First-principles data

Ac1 Cs2 La1 S2 Se2 (space group P2/m, #10) | r2SCAN+SOC | formation enthalpy -2.13 eV atom⁻¹
La3FeRu2Co6 (space group C2/m) | AM05 (remark: doubtful: it includes the strain energy of another functional's geometry) | formation enthalpy 0.14 eV atom⁻¹
SrMgS2O8 (space group R-3) | MACE-MPA-0 (machine-learned potential) | formation enthalpy -2.23 eV atom⁻¹
Al2 As2 In3 Sb3 (space group R3m, #160) | SCAN (remark: doubtful: it includes the strain energy of another functional's geometry) | formation enthalpy -0.23 eV atom⁻¹
O4 S2 Ti3 (space group C2/m, #12) | TM (remark: doubtful: it includes the strain energy of another functional's geometry) | formation enthalpy -2.44 eV atom⁻¹
Ni1 Pb1 Sn3 (space group C2221, #20) | DFT-PBEsol | formation enthalpy -0.05 eV atom⁻¹
Br6 K2 Mo1 (space group R-3, #148) | DFT-r2SCAN (remark: doubtful: it includes the strain energy of another functional's geometry) | formation enthalpy -1.42 eV atom⁻¹
Cd4 S4 Sn1 Te1 (space group R3m, #160) | DFT-PBEsol | formation enthalpy -0.47 eV atom⁻¹
As1 B4 P2 Sb1 (space group Amm2, #38) | SCAN+rVV10 | formation enthalpy -0.08 eV atom⁻¹
Ge1 H6 K2 Si1 (space group Pm, #6) | DFT-PBEsol | formation enthalpy -0.15 eV atom⁻¹
Al4PAs3 (space group P-4m2) | DFT-r2SCAN | formation enthalpy -0.66 eV atom⁻¹
Mg1 Mn2 Sc3 (space group P4/mmm, #123) | DFT-PBEsol | formation enthalpy 0.05 eV atom⁻¹
Cu3 Ta1 (space group P-6m2, #187) | DFT (LDA) (remark: doubtful: it includes the strain energy of another functional's geometry) | formation enthalpy 0.21 eV atom⁻¹
Ge1 Si6 Sn1 (space group Cm, #8) | DFT-PBEsol | formation enthalpy 0.06 eV atom⁻¹
half-Heusler LuNiSb (space group F-43m, #216) | DFT (LDA) | formation enthalpy -0.95 eV atom⁻¹
Ba1 Pt1 Si1 Sn2 (space group I4mm, #107) | SevenNet-0 (machine-learned potential) | formation enthalpy -0.68 eV atom⁻¹